Simulation summary

MACE-MPA-0 (machine-learned potential) predicts that TaGe (P6_3/mmc) has a relative energy E_rel (reference: P213 structure) of 144.4 meV/atom.